Simulation summary

Calculations on Yb₂Pt(BO₃)₂ (space group P1̄) with HSE yield a calculated band gap E_g of 1.65 eV.
Calculations on MgGaAlSe₄ (magnesium gallium aluminum selenide) (space group I4̄) with HSE yield a calculated band gap E_g of 3.37 eV.